Simulation summary

crystal & space group & system & functional & remark & result & experiment \\
\hline
InNi₂ & Cmcm & +1.5% uniaxial strain along [100] & DFT (PBEsol) & - & reflectance at 589 nm 54.44 %; refractive index at 589 nm 1.896; extinction coefficient at 589 nm 2.874; refractive index at 193 nm 1.258; extinction coefficient at 193 nm 2.263 & - \\
Mo₂WO₈ & P3̄m1 & - & r2SCAN+rVV10 & - & reflectance at 589 nm 28.41 %; refractive index at 589 nm 1.087; extinction coefficient at 589 nm 1.311; refractive index at 193 nm 1.903; extinction coefficient at 193 nm 1.202 & - \\
Ti3InN & Pm-3m & - & DFT (PBEsol) & - & reflectance at 589 nm 55.53 %; refractive index at 589 nm 4.633; extinction coefficient at 589 nm 3.153; refractive index at 193 nm 1.241; extinction coefficient at 193 nm 2.381 & - \\
NiSbSn & R3̄m & - & AM05 & - & reflectance at 589 nm 63.34 %; refractive index at 589 nm 2.603; extinction coefficient at 589 nm 3.927; refractive index at 193 nm 1.024; extinction coefficient at 193 nm 2.407 & - \\
Ru₅Mo & Cmmm & at 6 GPa & DFT (r2SCAN) & - & reflectance at 589 nm 70.96 %; refractive index at 589 nm 3.653; refractive index at 193 nm 0.756 & - \\
Ge₅CdSe₄Te₂ & Pmm2 & - & DFT (r2SCAN) & - & reflectance at 589 nm 55.59 %; refractive index at 589 nm 3.912; extinction coefficient at 589 nm 3.333; refractive index at 193 nm 0.951; extinction coefficient at 193 nm 2.110 & - \\
SbTeSe₃ & P2₁/m & at 3 GPa & OFR2 & doubtful: the cell's symmetry or starting geometry may have kept it from a lower structure & reflectance at 589 nm 46.59 %; refractive index at 589 nm 3.345; extinction coefficient at 589 nm 2.484; refractive index at 193 nm 1.087; extinction coefficient at 193 nm 1.661 & - \\
PdNi₃Pt₃Si₂ & I4̄m2 & at 6 GPa & DFT (PBEsol) & - & reflectance at 589 nm 63.98 %; refractive index at 589 nm 2.622; extinction coefficient at 589 nm 3.999; refractive index at 193 nm 1.334; extinction coefficient at 193 nm 1.687 & - \\
MgPbSn₄Se₆ & C2/m & - & DFT (PBEsol) & - & reflectance at 589 nm 59.30 %; refractive index at 589 nm 4.946; extinction coefficient at 589 nm 3.641; refractive index at 193 nm 1.367; extinction coefficient at 193 nm 1.765 & - \\
CdHg3MgSe5 & Imm2 & - & hybrid DFT (HSE06) & - & reflectance at 589 nm 23.71 %; refractive index at 589 nm 2.822; extinction coefficient at 589 nm 0.434; refractive index at 193 nm 2.259; extinction coefficient at 193 nm 1.482 & - \\
Sn & Cmcm & - & DFT (r2SCAN) & doubtful: it relaxed to a cell whose proportions differ from the given one's by over 8% & reflectance at 589 nm 90.67 %; refractive index at 589 nm 0.880; extinction coefficient at 589 nm 5.846; refractive index at 193 nm 0.506; extinction coefficient at 193 nm 2.147 & Sn (I41/amd): refractive index 1.48 (at 589 nm, reflected light polarization) \\
GaB₃NP₃ & Pm & - & BEEF-vdW & - & reflectance at 589 nm 28.05 %; refractive index at 589 nm 3.245; extinction coefficient at 589 nm 0.143; refractive index at 193 nm 2.525; extinction coefficient at 193 nm 3.153 & - \\
SnPbAl₂Rb₂ & P4mm & on the lattice of Rb2In2PbSn & DFT (PBEsol) & doubtful & reflectance at 589 nm 39.63 %; extinction coefficient at 589 nm 2.065 & - \\
CuAu-type InCuS₂ & - & - & DFT (PBEsol) & - & reflectance at 589 nm 26.39 %; refractive index at 589 nm 2.841; extinction coefficient at 589 nm 0.827; refractive index at 193 nm 1.812; extinction coefficient at 193 nm 1.776 & InCuS2 (chalcopyrite, I-42d): refractive index 2.6 \\
Au₃Lu₂Y & P4/mmm & - & DFT (r2SCAN) & doubtful: two programs disagree under PBEsol & reflectance at 589 nm 55.21 %; refractive index at 589 nm 1.238; refractive index at 193 nm 1.892 & - \\
As₄PbS₈ & F4̄3m & at 4.5 GPa & DFT (PBEsol) & - & reflectance at 589 nm 39.38 %; refractive index at 589 nm 4.269; extinction coefficient at 589 nm 0.636; refractive index at 193 nm 1.274; extinction coefficient at 193 nm 2.239 & - \\
ZnRh₂Hf₂ & Immm & - & DFT (PBEsol) & doubtful: two programs disagree under PBEsol & reflectance at 589 nm 47.40 %; refractive index at 589 nm 2.732; extinction coefficient at 589 nm 2.617 & - \\
TiSnPb₂O₆ & P4/mmm & - & G0W0+BSE & - & reflectance at 589 nm 19.33 %; refractive index at 589 nm 2.570 & - \\
Cu₅AuAg₂ & Amm2 & at 5 GPa & DFT (r2SCAN) & - & reflectance at 589 nm 77.25 %; refractive index at 589 nm 0.881; extinction coefficient at 589 nm 3.456; refractive index at 193 nm 1.093; extinction coefficient at 193 nm 1.465 & - \\
SnCr₇ & Pm3̄ & on the lattice of Cr7Ge & DFT (r2SCAN) & - & reflectance at 589 nm 67.92 %; refractive index at 589 nm 3.619; extinction coefficient at 589 nm 4.878; refractive index at 193 nm 1.258; extinction coefficient at 193 nm 2.545 & - \\
InAlTi₆N₂ & P4/mmm & on the lattice of Ti6TlInN2 & DFT (PBEsol) & - & reflectance at 589 nm 56.93 %; refractive index at 589 nm 4.207; extinction coefficient at 589 nm 3.458; refractive index at 193 nm 1.255; extinction coefficient at 193 nm 2.460 & - \\
ZnRh₅Fe₄ & P4/mmm & - & DFT (r2SCAN) & - & reflectance at 589 nm 58.35 %; refractive index at 589 nm 4.093; extinction coefficient at 589 nm 3.656; refractive index at 193 nm 1.178; extinction coefficient at 193 nm 1.755 & - \\
high-pressure clinoenstatite (MgSiO3) & C2/c & +2% biaxial strain in the (100) plane, other dimensions held & HSE06+BSE & - & reflectance at 589 nm 7.561 %; refractive index at 589 nm 1.758 & unstrained MgSiO3 (clinoenstatite): refractive index 1.654 (at 589 nm, single value for biaxial crystal) \\
BiAlO₃ & C2/m & +2% biaxial strain in the (001) plane, other dimensions held & HSE06+BSE & - & reflectance at 589 nm 16.73 %; refractive index at 589 nm 2.384 & - \\
Nb₇Si & I4/mmm & on the lattice of V7Si & DFT (r2SCAN) & - & reflectance at 589 nm 70.73 %; refractive index at 589 nm 4.038; extinction coefficient at 589 nm 5.459; refractive index at 193 nm 2.089; extinction coefficient at 193 nm 3.154 & - \\
InCu₂Ni₂Pd & P3m1 & - & DFT (PBEsol) & - & reflectance at 589 nm 60.71 %; refractive index at 589 nm 2.212; extinction coefficient at 589 nm 3.493; refractive index at 193 nm 1.432; extinction coefficient at 193 nm 1.740 & - \\
Ti₂WSe₆ & P3̄1m & - & DFT (PBEsol) & - & reflectance at 589 nm 52.62 %; refractive index at 589 nm 2.859; extinction coefficient at 589 nm 3.041; refractive index at 193 nm 1.498; extinction coefficient at 193 nm 1.421 & - \\
HgAg₂GeTe₄ & Pmn2₁ & - & mBEEF & - & reflectance at 589 nm 33.86 %; refractive index at 589 nm 3.411; extinction coefficient at 589 nm 1.082; refractive index at 193 nm 1.483; extinction coefficient at 193 nm 1.928 & - \\
CoIrLu₂ & P4/mmm & at 2.5 GPa & DFT (PBEsol) & - & reflectance at 589 nm 48.96 %; refractive index at 589 nm 2.373; extinction coefficient at 589 nm 2.687; refractive index at 193 nm 1.815; extinction coefficient at 193 nm 2.401 & - \\
PtCeSi & I4₁md & at 1.5 GPa & DFT (r2SCAN) & - & reflectance at 589 nm 55.25 %; refractive index at 589 nm 2.464; extinction coefficient at 589 nm 3.166; refractive index at 193 nm 1.554; extinction coefficient at 193 nm 1.983 & - \\
MgGeSe3 & Pnma & - & DFT (PBEsol) & - & reflectance at 589 nm 37.58 %; refractive index at 589 nm 2.669; extinction coefficient at 589 nm 1.909; refractive index at 193 nm 1.585; extinction coefficient at 193 nm 2.197 & - \\
D022 NbPd3 & I4/mmm & +1.2% biaxial strain in the (001) plane & DFT (r2SCAN) & - & reflectance at 589 nm 54.01 %; refractive index at 589 nm 4.829; extinction coefficient at 589 nm 2.832; refractive index at 193 nm 0.928; extinction coefficient at 193 nm 2.258 & - \\